DFT results

DFT-r2SCAN predicts that TiCoAs (P-62m) has a maximum local moment m_max of 0.88 μ_B, a μ_0M of 0.00 T, an absolute DOS spin polarization at E_F of 0.00 % and an energy of the lowest non-ferromagnetic order relative to the ferromagnetic state of -11 meV per magnetic atom.
DFT-r2SCAN gives a (110)-oriented surface of SnPt2Sc2Sb (No. 115) a surface energy γ of 1.4 J m⁻².
DFT-HSE06 predicts that ordered CdTe0.5Se0.25S0.25 (No. 6) has a theoretical band gap of 1.0 eV.
r²SCAN+rVV10 predicts that K10H(CH3)(CN2)4 (P-1) has a stabilisation energy of the self-trapped hole relative to the delocalised hole of 1.12 eV and a self-trapped hole level depth of 2.23 eV.
r²SCAN+rVV10 predicts that ordered Sb2Se2.625S0.375 (No. 2) has a shear modulus of 14 GPa and an E-modulus of 35 GPa.
DFT-r2SCAN predicts that Ir2Si (Pnma) has a bulk modulus K of 303 GPa.
DFT-r2SCAN predicts that HfCoP (Pnma) has a V/N of 13 Å3/atom.
DFT-r2SCAN gives Hf2V2Si3 (P21/c) a V/N of 15 Å3/atom.